DFT results

PbHg3Te4 (P-43m, #215) by TASK => hole mass (harmonic mean over directions) 1.980 m_e